Calculated properties

Formula, Symmetry, System, experiment, Method, Calculated band gap [eV]
HfSrB2C2, P-3m1, -, -, PBEsol, 0.00
SiGe, P21/m, "(010) surface, 3.9 Å film, hydrogen-capped", "Si0.5Ge0.5 (alloy, amorphous): optical gap 1.45 eV (film, hydrogenated a-Si,Ge:H, about 50 at.% Ge, glow discharge, Tauc plot)", HSE06, 2.82
Sn2ZnHf6, P-62m, -, -, HSE06, 0.00
GaNiTlF6, P312, "(11-20) facet, slab thickness = 5.2 Å", -, HISS, 6.35